Calculations on tetragonal Mg2PdNi [P4/mmm, tetragonal] with LDA yield an electronic density of states near the Fermi level (within about 0.4 eV) of 0.365 states/eV per atom.